DFT results

Q: What does r2SCAN, from the Fermi surface give for tetragonal RuZn [P4/nmm, No. 129]?
A: The mean free-carrier plasma frequency ω_pl is 3.39 eV.

Q: What does r2SCAN, from the Fermi surface give for YAl2Ge2 [P-3m1]?
A: The mean free-carrier plasma frequency ω_pl is 4.83 eV.

Task: estimate the r2SCAN, from the Fermi surface result for Hf3Te [I-4].
Answer: mean free-carrier plasma frequency ω_pl 1.47 eV

Task: estimate the r2SCAN, from the Fermi surface result for monoclinic Sc8RuAg2 [C2/m, No. 12].
Answer: mean free-carrier plasma frequency ω_pl 1.02 eV

Q: What does r2SCAN+rVV10, from the Fermi surface give for cubic indium monosulfide (InS) [Fm-3m, No. 225]?
A: The mean free-carrier plasma frequency ω_pl is 6.46 eV.

Task: estimate the r2SCAN, from the Fermi surface result for Pu2C3-type yttrium sesquicarbide.
Answer: mean free-carrier plasma frequency ω_pl 1.35 eV

Q: What does r2SCAN+rVV10, from the Fermi surface give for PdPb2 [I4/mcm]?
A: The mean free-carrier plasma frequency ω_pl is 5.70 eV.

Task: estimate the r2SCAN, from the Fermi surface result for orthorhombic CaVO3 [Pnma].
Answer: mean free-carrier plasma frequency ω_pl 2.21 eV